formula	space group	system	theory	remark	total formation energy of the relaxed residual defects [eV]
GaN	P63mc, No. 186	recoiling N atom, wurtzite, coordinated by 4 Ga, 192-atom supercell at 0 K, recoil direction about 3° from [11-20] and 38° from the direction to a bonded neighbor, impact parameter 0.2 Å with the N atom 3.2 Å ahead, single trajectory at a recoil energy of 15.7 eV	PBEsol on r²SCAN geometries	not checked against measurements	6.75